First-principles data

ωB97M-V/C-PCM//B3LYP-D4 run on aqueous cleavage of the Si-O bond of Si(CH3)(OH)2-OSiH3 (a cluster model of a low-k organosilicate) by HF with acetic acid, associative reaction path, 1 M etchant as a preformed complex, 3 added explicit waters (remark: this method missed its lab check; the change with temperature is unreliable) finished: log10 of the Eyring rate per bond in s⁻¹ (80 °C, 1 mol/L of preassociated etchant) = 1.2
ωB97M-V/C-PCM//B3LYP-D4 run on cleavage of the In–O bond by aqueous OH⁻ in the In(OH)F(H2O)-OIn(OH)2(H2O) cluster model of In2O3, with 3 extra water molecules treated explicitly, 1 mol L⁻¹ etchant, via hydrolysis (remark: this method missed its lab check; the change with temperature is unreliable; the metal has fewer neighbors than in many solids, so may react far more easily than its film; the metal may hold too few waters; ωB97M-V's barriers on metals are below measured ones; forms with a further bridge, which can be much lower, were left out) finished: log10 of the Eyring rate per bond in s⁻¹ (80 °C, 1 mol/L of etchant) = 7.1